{"formula": "Bi2Te2Se", "case": "sheet, -0.75% biaxial strain in its plane", "xc": "LDA", "conduction-band effective mass [m₀]": 0.09}
{"formula": "SnCdTe2", "sg": "#99", "xc": "rev-vdW-DF2", "volume [Å3/atom]": 31}